DFT results

With r²SCAN, we obtain for ScNbFe₂ (space group P4/mmm) an interband imaginary permittivity ε″ at 3 eV of 24 and an interband imaginary permittivity ε″ at 5 eV of 13.
Calculations on Li₅Pd₆Ge (space group Cmmm) with r²SCAN yield an interband imaginary permittivity ε″ at 3 eV of 8.6 and an interband imaginary permittivity ε″ at 5 eV of 4.0.
Calculations on FeIr₃Al₄ (space group P4/mmm) with r²SCAN yield an interband imaginary permittivity ε″ at 0.5 eV of 22, an interband imaginary permittivity ε″ at 0.75 eV of 12, an interband imaginary permittivity ε″ at 1 eV of 12, an interband imaginary permittivity ε″ at 1.25 eV of 13, an interband imaginary permittivity ε″ at 1.5 eV of 16 and an interband imaginary permittivity ε″ at 2 eV of 15.
With r²SCAN+rVV10, we obtain for Pt2Te3S (space group C2/m) an interband imaginary permittivity ε″ at 0.5 eV of 4.7, an interband imaginary permittivity ε″ at 0.75 eV of 11, an interband imaginary permittivity ε″ at 1 eV of 11, an interband imaginary permittivity ε″ at 1.25 eV of 16, an interband imaginary permittivity ε″ at 1.5 eV of 19 and an interband imaginary permittivity ε″ at 2 eV of 20.